Calculations on MgZnGeO4 (P4122) with r2SCAN meta-GGA yield an electron polaron coupling constant α of 1.30, an electron polaron binding energy Ep of 105 meV, a conduction-band polaron mass of 0.40 mₑ, a Frohlich coupling strength for holes of 3.25, a hole polaron stabilization energy of 271 meV and a polaron effective mass mp* (holes) of 4.2 mₑ.
With HSE06+SOC, we obtain for electrons in Y3GaO6 (Cmc21) a Seebeck coefficient S at T = 600 K and doping concentration 1e+18 cm⁻³ of -486 μV/K, a Seebeck coefficient S at T = 600 K and doping concentration 1e+19 cm⁻³ of -290 μV/K and a Seebeck coefficient S at T = 600 K and doping concentration 1e+20 cm⁻³ of -119 μV/K.
Calculations on Bi2O2S (bismuth oxysulphide) (C2/c) with r2SCAN meta-GGA (remark: has imaginary modes) yield a minimum phonon frequency (negative if imaginary) of -64 cm-1, an upper limit of the phonon spectrum of 549 cm-1 and a highest Γ-point LO phonon wavenumber of 549 cm-1.
Calculations on Ca2SnBr6 (P-31m) with r2SCAN+rVV10 yield a calculated Eg^dir of 3.38 eV and a calculated SOC-corrected band gap of 3.30 eV.